GW (G₀W₀@PBEsol) run on half-Heusler TiCoSb, -2% biaxial strain in the (111) plane finished: calculated smallest direct gap = 2.118 eV
PBEsol run on cubic Li3Ge (space group Fm-3m, No. 225) (remark: doubtful) finished: volume = 14.9 Å³ per atom
revPBE run on monoclinic PtNi3Si4 (space group Pm, No. 6) finished: volume = 13.2 Å³ per atom
WC run on hexagonal TaAlCo6 (space group P-6m2, No. 187) finished: calculated band gap = 0.00 eV
PBE run on tetragonal Pb2GaSbO6 (space group P4/mmm, No. 123) (remark: doubtful) finished: hole mass (harmonic mean over directions) = 0.917 m_e
LDA run on hexagonal AuNiO2 (space group P6_3/mmc, No. 194), -3% uniaxial strain along [1-100] finished: net moment = 0.11 μB per atom
r2SCAN run on rhombohedral Ca2Hg3Si (space group R-3m, No. 166) finished: density of states within about 0.2 eV of the Fermi level = 0.454 states/eV per atom
MACE-MPA-0 (machine-learned potential) run on orthorhombic Cu2InGaSe4 (space group Ama2, No. 40) finished: volume = 24.1 Å³ per atom
PBE+D4 run on In2Ga2SSe3 (space group P3m1) (remark: doubtful: it includes the strain energy of another functional's geometry) finished: energy of formation = -0.52 eV per atom
PBE0@PBE run on rhombohedral KLi6BiO6 (space group R-3m, No. 166) finished: calculated smallest direct gap = 3.743 eV
LDA run on tetragonal BAl2N2As (space group I-4m2, No. 119) finished: density = 3.974 g/cm³, mean distance to the nearest neighbour = 1.891 Å, lattice constant a = 2.763 Å, lattice constant c = 18.36 Å, mean distance from the B site to its 4 nearest neighbours = 1.621 Å
PBE0@PBE run on monoclinic YGaAl4N6 (space group Cm, No. 8) finished: calculated band gap = 4.65 eV